Formula & Space group & Functional & Plasma frequency [eV] & Root-mean-square Fermi velocity [×10⁵ m/s] & ρ$_{0}$ × λ [×10⁻¹⁶ Ω m²] & Minimum unscreened plasma frequency [eV] & Maximum plasma energy ħω_p [eV] & Best-axis ρλ [×10⁻¹⁶ Ω m²] \\
\hline
Mn$_{2}$NbTi$_{6}$ & C2/m & r²SCAN & 2.98 & 2.21 & 13.5 & 1.96 & 4.03 & 8.03 \\
Sn$_{2}$La & Cmmm & r²SCAN & 3.98 & 6.15 & 20.6 & 3.22 & 4.54 & 15.8 \\
BaGe$_{6}$ & Cmcm & r²SCAN & 4.40 & 7.22 & 21.4 & 1.57 & 7.28 & 8.38 \\
Ga$_{9}$Pt$_{4}$La$_{11}$ & Cmmm & r²SCAN & 2.57 & 3.47 & 27.9 & 1.42 & 3.80 & 13.7 \\
Rh$_{2}$Ca$_{8}$Sr & C2/m & r²SCAN & 2.62 & 3.63 & 28.2 & 2.26 & 2.84 & 24.9 \\
La2RhPdGe4 & Amm2 & r²SCAN & 4.37 & 5.44 & 15.0 & 2.40 & 5.18 & 10.7 \\
AuSn & Cmcm & r²SCAN & 8.81 & 12.4 & 8.12 & 7.88 & 9.30 & 7.45 \\
Sc5Co2Pt & I4/mcm & r²SCAN & 1.90 & 1.87 & 28.2 & 1.60 & 2.03 & 25.2 \\
Pt$_{10}$LaCa & Pmmm & r²SCAN & 4.82 & 4.92 & 11.2 & 4.16 & 5.82 & 7.65 \\
AlMgLa$_{3}$ & Cmcm & r²SCAN & 2.14 & 2.78 & 31.8 & 1.18 & 2.55 & 23.1 \\
IrCeH$_{3}$ & Cmcm & r²SCAN & 3.62 & 5.31 & 24.4 & 0.84 & 6.13 & 9.04 \\
Cu2Ag5Zn4 & C2/m & r²SCAN & 7.55 & 11.4 & 10.4 & 7.47 & 7.67 & 9.86 \\